Simulation summary

r2SCAN run on Mg2Rh2Zn3 in C2/m finished: nearest-neighbour Rh–Zn distance = 2.57 Å, shortest Zn–Zn distance = 2.59 Å, nearest-neighbour Mg–Rh distance = 2.72 Å
r2SCAN+U run on Rb2PaNp3O12 in P-1 finished: nearest-neighbour Np–O distance = 1.95 Å, nearest-neighbour Pa–O distance = 2.11 Å, nearest-neighbour Rb–O distance = 3.05 Å
r2SCAN run on LuPu2O4 in Fd-3m finished: nearest-neighbour Lu–O distance = 2.11 Å, nearest-neighbour Pu–O distance = 2.43 Å
r2SCAN run on SrAgSi in P-6m2 finished: nearest-neighbour Ag–Si distance = 2.53 Å, nearest-neighbour Sr–Ag distance = 3.40 Å
r2SCAN run on La5Ge4 in Pnma finished: shortest Ge–Ge distance = 2.69 Å, nearest-neighbour La–Ge distance = 3.07 Å
r2SCAN+rVV10 run on C10H18Cl4CoN2O2 in P-1 finished: nearest-neighbour Co–Cl distance = 2.23 Å
r2SCAN+rVV10 run on PtAu2F8 in P-1 finished: nearest-neighbour Pt–F distance = 1.93 Å, nearest-neighbour Au–F distance = 1.96 Å
r2SCAN run on Hf3Ti2Rh3 in P63/mcm finished: shortest Ti–Ti distance = 2.60 Å, nearest-neighbour Ti–Rh distance = 2.72 Å, nearest-neighbour Hf–Rh distance = 2.76 Å
r2SCAN run on Nb12Sn3Ge in Pmmm finished: shortest Nb–Nb distance = 2.53 Å, nearest-neighbour Nb–Ge distance = 2.86 Å, nearest-neighbour Nb–Sn distance = 2.94 Å
r2SCAN run on La2Ni2Cu in P4/mbm finished: shortest Ni–Ni distance = 2.44 Å, nearest-neighbour La–Ni distance = 2.81 Å, nearest-neighbour Ni–Cu distance = 2.93 Å
r2SCAN run on FeCo2 in Cmmm finished: shortest Co–Co distance = 2.44 Å, nearest-neighbour Fe–Co distance = 2.44 Å
r2SCAN run on Heusler Pd2MnSb finished: nearest-neighbour Pd–Mn distance = 2.79 Å, nearest-neighbour Pd–Sb distance = 2.79 Å
r2SCAN run on CePd2In in P6_3/mmc finished: nearest-neighbour Pd–In distance = 2.78 Å, nearest-neighbour Ce–Pd distance = 3.05 Å
r2SCAN run on Sr2Ir3PdAs4 in P-4m2 finished: nearest-neighbour Ir–As distance = 2.47 Å, nearest-neighbour Pd–As distance = 2.57 Å, nearest-neighbour Sr–As distance = 3.25 Å
r2SCAN run on Fe2Ta11Se8 in Pnnm finished: nearest-neighbour Fe–Ta distance = 2.49 Å, nearest-neighbour Ta–Se distance = 2.54 Å
r2SCAN run on NiRuIr2 in P4/mmm finished: nearest-neighbour Ni–Ir distance = 2.60 Å, nearest-neighbour Ru–Ir distance = 2.67 Å
r2SCAN run on Mg2Cr3VS8 in R-3m finished: nearest-neighbour Mg–S distance = 2.42 Å, nearest-neighbour Cr–S distance = 2.43 Å, nearest-neighbour V–S distance = 2.45 Å
r2SCAN+rVV10 run on C9H11Cl3N6Pt in P2_1/m finished: nearest-neighbour N–H distance = 1.04 Å, nearest-neighbour C–H distance = 1.08 Å, nearest-neighbour C–N distance = 1.34 Å, nearest-neighbour Pt–N distance = 2.02 Å, nearest-neighbour Pt–Cl distance = 2.31 Å
r2SCAN run on PtZn2In in P6_3/mmc finished: nearest-neighbour Pt–Zn distance = 2.57 Å, nearest-neighbour Pt–In distance = 2.61 Å
r2SCAN run on La4AuGeO in Cmcm finished: nearest-neighbour La–O distance = 2.44 Å, nearest-neighbour La–Au distance = 2.93 Å, nearest-neighbour La–Ge distance = 3.00 Å
r2SCAN+U run on CsCe(CO3)2 in C2/c finished: nearest-neighbour C–O distance = 1.27 Å, nearest-neighbour Ce–O distance = 2.43 Å, nearest-neighbour Cs–O distance = 3.03 Å
r2SCAN run on Y2Ga3Al3(BO3)8 in P1 finished: nearest-neighbour B–O distance = 1.36 Å, nearest-neighbour Al–O distance = 1.87 Å, nearest-neighbour Ga–O distance = 1.91 Å, nearest-neighbour Y–O distance = 2.30 Å
r2SCAN+U run on Li2CoF4 in C2/m finished: nearest-neighbour Li–F distance = 1.90 Å, nearest-neighbour Co–F distance = 2.00 Å
r2SCAN+U run on Tl2MoF5 in C2/c finished: nearest-neighbour Mo–F distance = 2.05 Å, nearest-neighbour Tl–F distance = 2.67 Å
r2SCAN run on GdPS4 in I4_1/acd finished: nearest-neighbour P–S distance = 2.04 Å, nearest-neighbour Gd–S distance = 2.85 Å
r2SCAN+U run on olivine LiFeAsO4 in Pnma finished: nearest-neighbour As–O distance = 1.68 Å, nearest-neighbour Fe–O distance = 2.06 Å, nearest-neighbour Li–O distance = 2.11 Å
r2SCAN run on Y3Ga5Al6 in Pmmn finished: nearest-neighbour Ga–Al distance = 2.51 Å, shortest Al–Al distance = 2.62 Å, nearest-neighbour Y–Ga distance = 3.06 Å
r2SCAN run on Ti3RhC in Imma finished: nearest-neighbour Ti–C distance = 2.11 Å, nearest-neighbour Ti–Rh distance = 2.44 Å
r2SCAN run on MgPd8Au2 in C2/m finished: shortest Pd–Pd distance = 2.75 Å, nearest-neighbour Mg–Pd distance = 2.76 Å, nearest-neighbour Pd–Au distance = 2.79 Å
r2SCAN run on Zr6CoS2 in Pnnm finished: nearest-neighbour Zr–Co distance = 2.58 Å, nearest-neighbour Zr–S distance = 2.64 Å
r2SCAN+rVV10 run on Cs2PdI6 in Fm-3m finished: nearest-neighbour Pd–I distance = 2.71 Å, nearest-neighbour Cs–I distance = 3.99 Å
r2SCAN+rVV10 run on C5H4LiNO3S in P-1 finished: nearest-neighbour C–H distance = 1.08 Å, nearest-neighbour C–N distance = 1.33 Å, shortest C–C distance = 1.39 Å, nearest-neighbour O–S distance = 1.45 Å, nearest-neighbour Li–O distance = 1.87 Å